Crystal, Symmetry, Case, Method, Remark, Result
trigonal LiBaInCl6, "P312, No. 149", "neutral point defect Cl_i, 27 atoms per supercell", r2SCAN, -, computed widest gap near the Fermi level 2.469 eV; computed gap between filled and empty levels 1.160 eV
trigonal Ga3As2Sb, "P31m, No. 157", "point defect Ge_As (site 2 of 2), 1 out of 12", r2SCAN+SOC, doubtful: it includes the strain energy of another functional's geometry, substitution energy 1.00 eV
MgHgS2, P1, "Zn substituting for Mg (site 1 of 2), 1 in 8", PBEsol, -, substitution energy 1.24 eV
monoclinic YC, "C2/m, No. 12", "neutral point defect H_i, 24 atoms per supercell", r2SCAN+rVV10, -, density of states within about 0.4 eV of the Fermi level 0.453 states/eV per atom